DFT (r2SCAN) predicts that YScW10 in C2/m has a density of states within about 0.4 eV of the Fermi level of 0.633 states/eV per atom, a highest zone-centre vibration of the computed cell of 297.7 cm⁻¹ and an energy of mixing from ScW5 and YW5 in the Cmmm structure of 4.826 meV/atom.